{"compound": "clean In0.5Ga0.5As(110)", "system": "etch step (*As)2(*Br)2InBr → the surface without it + InBr3(g) (InBr3 leaving; once the site has reacted with 3 Br2), simulation cell with a 1.46 nm² cross-section parallel to the surface", "method": "HSE06-D3(BJ)//r²SCAN+rVV10", "remark": "not checked against measurements; the alloy is an ordered stand-in; the products lie above the transition state; the saddle covers only part of the step", "E_a [eV]": 0.77, "max_(i<j) (E_j − E_i) along the reaction path, including desorption [eV]": 1.88}
{"compound": "shorted HfO2-based FeCAP (Pca21 phase, (111) orientation) with Au(111) electrodes", "system": "t_FE = 6 cation layers, Au (fcc) strained to the FE, abrupt interfaces, single domain, P referenced to Fm-3m fluorite", "method": "TASK on r²SCAN+rVV10 geometries", "remark": "the same calculation in HSE06 missed its lab check; the electrode is strained by up to 7.7%; an electrode reconstructed", "n-type SBH (polarization away from the interface) [eV]": 3.19, "Schottky barrier for electrons Φ_Bn (P toward the contact) [eV]": 2.52, "p-type Schottky barrier with polarisation pointing away from the interface [eV]": 2.62, "hole Schottky barrier height with polarization pointing toward the interface [eV]": 3.29}
{"compound": "cubic Al2Pt", "space_group": "#225", "system": "fluorite, sheared on the (110) plane in the [1-10] direction, all other stresses relaxed to zero", "method": "r²SCAN", "remark": "past the first instability in r2SCAN", "shear stress (true) at 35% applied shear strain [GPa]": 15.1, "shear stress (true) at 38.5% applied shear strain [GPa]": 17.3, "shear stress (true) at 42% applied shear strain [GPa]": 19.3, "shear stress (true) at 42.9% applied shear strain [GPa]": 19.8}
{"compound": "CH3CC adsorbed on Co/Si-terminated CoSi2(110)", "method": "r²SCAN+rVV10//rev-vdW-DF2", "remark": "the same calculation in rev-vdW-DF2 missed its lab check", "ΔE_form (ref. CH4(g) and H2(g)) [eV]": 3.73}
{"compound": "amorphous 2:3:1 indium-gallium-zinc oxide", "system": "Ga atom (bonded to 5 O; to 4 O without the defect; 2.50 Å from the defect) at interstitial H (charge +1; as a hydroxyl; nearest metals Ga at 2.3 Å, Ga at 2.5 Å, Ga at 2.5 Å, Ga at 2.9 Å and Zn at 3.0 Å)", "method": "LAK on r²SCAN geometries", "remark": "such values missed their lab check; a learned potential made the glass; includes a lasting rearrangement of the glass", "⁷¹Ga QCC (C_Q) [MHz]": -5.6}
{"compound": "amorphous GaZnO_x (Ga/Zn = 5/1)", "system": "Ga atom (bonded to 4 O; 3.06 Å from the defect) at interstitial H (charge +1; as a hydroxyl; nearest metals Ga at 2.5 Å, Ga at 2.6 Å, Ga at 3.1 Å, Ga at 3.4 Å and Ga at 3.5 Å)", "method": "HSE06 on r²SCAN geometries", "remark": "such values missed their lab check; a learned potential made the glass; the sign means little, as η is near 1", "⁷¹Ga QCC (C_Q) [MHz]": 20.8}
{"compound": "zinc-blende ZnTe", "system": "H interstitial defect (H_i), total magnetic moment 1 μB for q = 0 and 0 μB for q = -1", "method": "r²SCAN", "remark": "one charge is never the lowest (negative U); one vibration describes it poorly; the carrier changes its orbital on the way; such barriers missed their lab check, and real ones can be far lower", "electron capture barrier E_b (classical, CCD, initial charge state q = 0) [eV]": 0.23}
{"compound": "the reaction Al(CH3)2Cl* → Al(CH3)Cl* + CH3* on Al/Ni-terminated NiAl(110) precovered with 22.4 Ni per nm²", "system": "0.94 nm² cell", "method": "harmonic transition-state theory on optB88-vdW//rev-vdW-DF2", "remark": "the same calculation in rev-vdW-DF2 missed its lab check on clean surfaces' barriers; the surface itself rearranges; the program warned about an electronic state; the layer rearranges into a higher form than its reference, and a lower one may exist; may be too fast, as any rise to the separated fragments isn't counted", "log10 of the forward rate constant in s⁻¹ at 200 °C": 10.2, "log10 of the forward rate constant in s⁻¹ at 300 °C": 10.6, "log10 of the forward rate constant in s⁻¹ at 400 °C": 10.9}